CsAgSnBr$_{6}$ (space group P312) by DFT-HSE06 -> calculated band gap 2.4 eV
LiTi$_{2}$O$_{4}$ (space group C2/m) by r2SCAN+U -> calculated band gap 0.8 eV